DFT results

r²SCAN gives La2MgPd3Ga4 (space group P-4m2) an electrons per atom (filled shells, Ga 4s) of 1.2, a band centre from the Fermi level (filled shells, Ga 4s) of -6.32 eV, an electrons per atom (filled shells, Ga 4p) of 2.2 and a band centre from the Fermi level (filled shells, Ga 4p) of -2.29 eV.